When interstitial hydrogen in amorphous indium silicon oxide (In:Si = 14:1) (q = -1, H bound to 3 In at 1.87/2.08/2.43 Å, closest H···O contact 2.30 Å) is calculated with r2SCAN (remark: a learned potential made the glass; this method's wavenumbers just missed their lab check), the highest harmonic vibrational frequency of H is 1479 cm-1 and the Bader charge of H is -0.48 e.